DFT results

[r2SCAN+rVV10] α-cristobalite SiO2(101) with 4.9 single silanols per nm², reaction O-Hf(NEtMe)3* + AcOH → O-Hf(NEtMe)2(OAc)* + HNEtMe (co-reactant's ligand exchange; following O-H* + Hf(NEtMe)4 → O-Hf(NEtMe)3* + HNEtMe; the grafted Hf is bonded to one O and one OH of the surface), 1.63 nm² cell (remark: the saddle may be that of another motion): q_Bader of the reacting Hf atom at the TS = 2.54 e, q_Bader of the reacting N atom at the TS = -1.27 e, q_Bader of the reacting H atom at the TS = 0.60 e